r²SCAN+rVV10 predicts that W$_2$O$_3$IBr$_3$ (space group Cm) has an alloy formation enthalpy from the C2/m parent compounds W$_2$O$_3$I$_4$ and W$_2$O$_3$Br$_4$ of -10.99 meV/atom.